First-principles data

We ran r2SCAN on triclinic Ta$_{3}$Sn$_{3}$Ga$_{4}$S$_{20}$ (#1) and found that its computed smallest valence-to-conduction band separation at the same k-point is 0.49 eV and its computed E$_{g}$ (with SOC) is 0.46 eV. When Ba2LuNbO6 (Fm-3m) is calculated with HSE06, the computed smallest valence-to-conduction band separation at the same k-point is 4.53 eV. When tetragonal SnAl$_{2}$BeN$_{4}$ (#121) is calculated with r2SCAN, the computed smallest valence-to-conduction band separation at the same k-point is 2.94 eV. When hexagonal MgO (#194) is calculated with HSE06, the computed smallest valence-to-conduction band separation at the same k-point is 5.94 eV. When MgO (magnesia, Fm-3m) is measured, the band gap is 7.8 eV. We ran r2SCAN+U on triclinic NiAlO$_{5}$As (#2) and found that its computed smallest valence-to-conduction band separation at the same k-point is 3.38 eV and its computed E$_{g}$ (with SOC) is 3.38 eV. When hexagonal V$_{6}$Ba$_{10}$O$_{25}$ (#174) is calculated with HSE06, the computed smallest valence-to-conduction band separation at the same k-point is 3.85 eV, the crystallographic density D$_{x}$ is 4.59 g/cm³ and the energy relative to competing phases is 1 meV/atom. We ran HSE06 on tetragonal Cu$_{2}$NaSbSe$_{4}$ (#121) and found that its computed smallest valence-to-conduction band separation at the same k-point is 1.15 eV, its computed E$_{g}$ (with SOC) is 1.09 eV, its crystallographic density D$_{x}$ is 4.77 g/cm³ and its energy relative to competing phases is 18 meV/atom. We ran HSE06 on double perovskite Ca$_{3}$TeO$_{6}$ and found that its computed smallest valence-to-conduction band separation at the same k-point is 5.82 eV, its crystallographic density D$_{x}$ is 4.40 g/cm³ and its energy relative to competing phases is 16 meV/atom. We ran HSE06 on monoclinic Ce$_{4}$La$_{2}$O$_{11}$ (#14) and found that its computed smallest valence-to-conduction band separation at the same k-point is 3.69 eV. We ran HSE06 on orthorhombic VAgRb$_{2}$Se$_{4}$ (#70) and found that its computed smallest valence-to-conduction band separation at the same k-point is 1.71 eV and its computed E$_{g}$ (with SOC) is 1.54 eV. When orthorhombic Cm$_{3}$TaO$_{7}$ (#40) is calculated with HSE06, the computed smallest valence-to-conduction band separation at the same k-point is 4.52 eV. When trigonal ordered Ge$_{0.75}$Si$_{0.25}$ (#156) is calculated with HSE06, the computed smallest valence-to-conduction band separation at the same k-point is 0.69 eV and the computed E$_{g}$ (with SOC) is 0.60 eV.